{"formula": "bare Cu(111) versus amorphous HfO2 with 6.7 OH per nm²", "case": "initial uptake of HfCl4 after the inhibitor bis(dimethylamino)dimethylsilane (100 Pa; a layer with a one-molecule gap in each cell wherever it stays), precursor at 10 Pa", "xc": "transition-state theory on optB88-vdW//r2SCAN+rVV10 (no better than guessing on published processes)", "remark": "r2SCAN+rVV10 missed its lab check on sticking probabilities; first steps on ideal surfaces, not a film's selectivity; one patch of a glass that a learned potential made; the limits are for a further step that takes 1 s or no time; this approach missed its lab check on selectivity; uptake on HfO2 may be too high", "lower limit of log10 of the uptake rate on Cu(111) over that on HfO2 (150 °C)": -8.1, "lower limit of log10 of the uptake rate on Cu(111) over that on HfO2 (250 °C)": -9.6, "lower limit of log10 of the uptake rate on Cu(111) over that on HfO2 (350 °C)": -10.6, "upper limit of log10 of the uptake rate on Cu(111) over that on HfO2 (150 °C)": 0.0, "upper limit of log10 of the uptake rate on Cu(111) over that on HfO2 (250 °C)": 0.0, "upper limit of log10 of the uptake rate on Cu(111) over that on HfO2 (350 °C)": 0.0}